Formula  Symmetry  Case  Method  Remark  m_e* [m₀]
PbZrO3 (PZO)  #62  uniaxially strained by +3% along [010], zero transverse strain  DFT-PBE  -  0.41
TiSn2SiO8  #12  -  DFT-PBE  doubtful  1.78